Simulation summary

We ran HSE06 with spin–orbit coupling on conduction electrons in Sr<sub>3</sub>GeO (Imma, #74) and found that its Seebeck coefficient at 600 K (doping 1e+18 per cm³) is -467 μV/K, its Seebeck coefficient at 600 K (doping 1e+19 per cm³) is -280 μV/K and its Seebeck coefficient at 600 K (doping 1e+20 per cm³) is -118 μV/K.
When p-type carriers in SrBi<sub>2</sub>Ta<sub>2</sub>O<sub>9</sub> (strontium bismuth tantalum oxide) (Cmc2<sub>1</sub>, #36) is calculated with r2SCAN with spin–orbit coupling, the Seebeck coefficient at 600 K (doping 1e+18 per cm³) is 825 μV/K, the Seebeck coefficient at 600 K (doping 1e+19 per cm³) is 627 μV/K, the Seebeck coefficient at 600 K (doping 1e+20 per cm³) is 428 μV/K and the Seebeck coefficient at 600 K (doping 1e+21 per cm³) is 230 μV/K.
When p-type carriers in K<sub>2</sub>NaTlF<sub>6</sub> (potassium sodium thallium fluoride) (Fm-3m, #225) is calculated with r2SCAN with spin–orbit coupling (remark: The holes are so heavy that they may hop rather than move in bands, which the calculation assumes), the Seebeck coefficient at 600 K (doping 1e+18 per cm³) is 925 μV/K, the Seebeck coefficient at 600 K (doping 1e+19 per cm³) is 727 μV/K, the Seebeck coefficient at 600 K (doping 1e+20 per cm³) is 528 μV/K and the Seebeck coefficient at 600 K (doping 1e+21 per cm³) is 329 μV/K.
When conduction electrons in SrZn(CO<sub>3</sub>)<sub>2</sub> (R-3, #148) is calculated with HSE06 with spin–orbit coupling, the Seebeck coefficient at 600 K (doping 1e+18 per cm³) is -581 μV/K, the Seebeck coefficient at 600 K (doping 1e+19 per cm³) is -384 μV/K, the Seebeck coefficient at 600 K (doping 1e+20 per cm³) is -195 μV/K and the Seebeck coefficient at 600 K (doping 1e+21 per cm³) is -61 μV/K.
We ran r2SCAN with spin–orbit coupling on p-type carriers in Sr<sub>4</sub>SbAsO (I4mm, #107) and found that its Seebeck coefficient at 600 K (doping 1e+18 per cm³) is 568 μV/K, its Seebeck coefficient at 600 K (doping 1e+19 per cm³) is 371 μV/K, its Seebeck coefficient at 600 K (doping 1e+20 per cm³) is 186 μV/K and its Seebeck coefficient at 600 K (doping 1e+21 per cm³) is 63 μV/K.
We ran HSE06 with spin–orbit coupling on p-type carriers in ZnHfN<sub>2</sub> (zinc hafnium nitride) (I-42d, #122) and found that its Seebeck coefficient at 600 K (doping 1e+18 per cm³) is 799 μV/K, its Seebeck coefficient at 600 K (doping 1e+19 per cm³) is 601 μV/K, its Seebeck coefficient at 600 K (doping 1e+20 per cm³) is 403 μV/K and its Seebeck coefficient at 600 K (doping 1e+21 per cm³) is 209 μV/K.
When electrons in HgCd3S4 (Pmn21) is calculated with HSE06 with spin–orbit coupling, the Seebeck coefficient at 600 K (doping 1e+18 per cm³) is -346 μV/K, the Seebeck coefficient at 600 K (doping 1e+19 per cm³) is -164 μV/K and the Seebeck coefficient at 600 K (doping 1e+20 per cm³) is -51 μV/K.
We ran HSE06 with spin–orbit coupling on conduction electrons in Ag<sub>2</sub>SnSiS<sub>4</sub> (Pmn2<sub>1</sub>, #31) and found that its Seebeck coefficient at 600 K (doping 1e+18 per cm³) is -626 μV/K, its Seebeck coefficient at 600 K (doping 1e+19 per cm³) is -428 μV/K, its Seebeck coefficient at 600 K (doping 1e+20 per cm³) is -237 μV/K and its Seebeck coefficient at 600 K (doping 1e+21 per cm³) is -86 μV/K.
We ran r2SCAN with spin–orbit coupling on conduction electrons in Pt<sub>5</sub>TlAs (platinum thallium arsenide) (P4/mmm, #123) (remark: The undoped crystal's own electrons and holes change the coefficient by 10 μV/K or more up to 10²¹ per cm³ at 300 K, up to 10²¹ at 600 K and up to 10²¹ at 900 K, and the second set's often at heavier doping and lower temperature too. Those values hang on the overlap, and on giving electrons and holes the same relaxation time. r2SCAN can close a real gap. HSE06 gives these bands no gap) and found that its Seebeck coefficient at 600 K (doping 1e+18 per cm³) is -4 μV/K, its Seebeck coefficient at 600 K (doping 1e+19 per cm³) is -5 μV/K, its Seebeck coefficient at 600 K (doping 1e+20 per cm³) is -6 μV/K and its Seebeck coefficient at 600 K (doping 1e+21 per cm³) is -15 μV/K.
When p-type carriers in La<sub>2</sub>SiO<sub>4</sub>(CN<sub>2</sub>) (P2<sub>1</sub>/c, #14) is calculated with HSE06 with spin–orbit coupling, the Seebeck coefficient at 600 K (doping 1e+18 per cm³) is 749 μV/K, the Seebeck coefficient at 600 K (doping 1e+19 per cm³) is 551 μV/K, the Seebeck coefficient at 600 K (doping 1e+20 per cm³) is 354 μV/K and the Seebeck coefficient at 600 K (doping 1e+21 per cm³) is 164 μV/K.
When conduction electrons in BaSrLaBiO<sub>6</sub> (P-1, #2) is calculated with r2SCAN with spin–orbit coupling, the Seebeck coefficient at 600 K (doping 1e+18 per cm³) is -590 μV/K, the Seebeck coefficient at 600 K (doping 1e+19 per cm³) is -394 μV/K, the Seebeck coefficient at 600 K (doping 1e+20 per cm³) is -212 μV/K and the Seebeck coefficient at 600 K (doping 1e+21 per cm³) is -80 μV/K.
When conduction electrons in Ca<sub>4</sub>Ni<sub>3</sub>C<sub>5</sub> (calcium nickel carbide) (C2/m, #12) is calculated with HSE06 with spin–orbit coupling, the Seebeck coefficient at 600 K (doping 1e+18 per cm³) is -7 μV/K, the Seebeck coefficient at 600 K (doping 1e+19 per cm³) is -7 μV/K, the Seebeck coefficient at 600 K (doping 1e+20 per cm³) is -8 μV/K and the Seebeck coefficient at 600 K (doping 1e+21 per cm³) is -25 μV/K.